* the gas-phase protolysis GaF3 + CH3SH → Ga(CH3S)F2 + HF: ωB97X-D3(BJ) length of the new gallium–sulfur bond in the first reaction product 2.15 Å, MBO of the newly formed Ga–S bond in product 1 1.26, Hirshfeld partial charge on the Ga atom of the first product 0.64 e, r_H–F (new bond in product 2) 0.93 Å, Mayer bond order between the newly bonded H and F atoms in the second product 0.97